First-principles data

crystal; space group; theory; V/N [Å^3/atom]
monoclinic NiPt2Cu2Ga; P2/m; PBEsol; 12.8